r2SCAN+SOC predicts that AuCaPdZn in R3m has an electronic density of states near the Fermi level (within about 0.2 eV) of 0.349 states/eV per atom and a Fermi-surface average of v<sub>F</sub> of 8.068 10⁵ m/s.
WC gives Hf3TaC4 in I4/mmm an electronic density of states near the Fermi level (within about 0.2 eV) of 0.203 states/eV per atom.
MVS gives Ir<sub>3</sub>Ni in R-3m an electronic density of states near the Fermi level (within about 0.2 eV) of 1.031 states/eV per atom, a Fermi-surface average of v<sub>F</sub> of 4.844 10⁵ m/s, a spin polarization near the Fermi level of -29.98 % and a maximum site-projected spin moment of 0.719 μB.
HSE gives Cu<sub>2</sub>InTa in Fm-3m (+3% (110) biaxial strain) an electronic density of states near the Fermi level (within about 0.2 eV) of 0.372 states/eV per atom, a Fermi-surface average of v<sub>F</sub> of 4.299 10⁵ m/s, a strain-induced change in total energy of 19.24 meV per atom and an average in-plane normal stress (+ tensile, − compressive) of 6.232 GPa.
SCAN+rVV10 gives NbSe<sub>2</sub>Te<sub>2</sub>W in P3m1 an electronic density of states near the Fermi level (within about 0.2 eV) of 0.537 states/eV per atom.
N12 gives Lu<sub>3</sub>MgO in Pm-3m an electronic density of states near the Fermi level (within about 0.2 eV) of 0.534 states/eV per atom.
GGA-PBEsol gives Ag<sub>2</sub>PbS<sub>4</sub>Sr in I-42m (uniaxial strain ∥ [100]: +1.5%, transverse dimensions constant) an electronic density of states near the Fermi level (within about 0.2 eV) of 0.549 states/eV per atom, a strain-induced change in total energy of 2.006 meV per atom and a uniaxial tensile stress (negative in compression) of 1.827 GPa.
r²SCAN predicts that CuSnBi in P63mc (at 2 GPa) has an electronic density of states near the Fermi level (within about 0.2 eV) of 0.386 states/eV per atom.
MVS predicts that B<sub>2</sub>GaO<sub>6</sub>Sr in R-3 (+1% (0001) biaxial strain) has an electronic density of states near the Fermi level (within about 0.2 eV) of 0.756 states/eV per atom.
DFT-LDA gives AgCu<sub>2</sub>Ga in P4/mmm an electronic density of states near the Fermi level (within about 0.2 eV) of 0.277 states/eV per atom and a Fermi-surface average of v<sub>F</sub> of 10.94 10⁵ m/s.
GGA-PBEsol gives La2Ir2Zn in Immm (on the lattice of La2Ni2Zn) an electronic density of states near the Fermi level (within about 0.2 eV) of 0.739 states/eV per atom, a direction-averaged Drude plasma frequency of 4.498 eV and a product of resistivity and electron mean free path, averaged over directions of 11.40 10⁻¹⁶ Ω m².
WC gives AuCaSi<sub>3</sub> in I4mm an electronic density of states near the Fermi level (within about 0.2 eV) of 0.258 states/eV per atom.
r²SCAN gives C<sub>4</sub>Mo<sub>2</sub>SiV in P3m1 an electronic density of states near the Fermi level (within about 0.2 eV) of 0.359 states/eV per atom.
PBEsol+U gives EuAgSn3 in I4mm an electronic density of states near the Fermi level (within about 0.2 eV) of 0.304 states/eV per atom, a spin polarization near the Fermi level of 8.27 % and a maximum site-projected spin moment of 6.763 μB.
GGA-PBEsol predicts that Pb<sub>4</sub>SrY in I-4m2 has an electronic density of states near the Fermi level (within about 0.2 eV) of 0.621 states/eV per atom.
HSE predicts that AgPtTi<sub>6</sub> in Pm-3 (remark: doubtful: the average over energy may be far from the value at the Fermi level itself, and can even change the other way) has an electronic density of states near the Fermi level (within about 0.2 eV) of 0.712 states/eV per atom.